DFT results

With HSE06, we obtain for the (110) surface of CuAlGeSe4 (space group I-4) (ending in half a plane of AlSe2 over Se, from the bulk band edges) an ionisation energy of 6.76 eV.
Calculations on the (100) surface of CoSbS (space group Pbca) (ending in SbS over Co, from the bulk band edges) with r²SCAN yield an ionisation energy of 5.04 eV.
With HSE06, we obtain for a (1 0 0)-oriented surface of Cs₂ZnBr₄ (cesium tetrabromozincate) (space group No. 62) (terminated by Br over Cs, from the bulk band edges) an ionisation energy of 6.57 eV.
Calculations on a (1 0 1)-oriented surface of Cu₂InGaS₄ (space group No. 82) (terminated by S over Ga, from the bulk band edges) with r²SCAN yield an ionisation energy of 5.40 eV.
With HSE06, we obtain for the (111) surface of Sr3WO6 (space group C2/m) (ending in O over O and O, from the bulk band edges) an ionisation energy of 6.41 eV.
With HSE06, we obtain for a (0 0 1)-oriented surface of BaHfN₂ (space group No. 129) (terminated by Ba over N, from the bulk band edges) an ionisation energy of 2.41 eV.
Calculations on a (1 0 0)-oriented surface of BaGe(AsO₄)₂ (space group No. 12) (terminated by O over O and As, from the bulk band edges) with HSE06 yield an ionisation energy of 10.01 eV.
With HSE06, we obtain for a (10-10)-oriented surface of 6H-zinc selenide (terminated by ZnSe over ZnSe, from the bulk band edges) an ionisation energy of 6.56 eV. When ZnSe (F-43m) is measured, the ionisation energy is 6.7 eV (approximate value).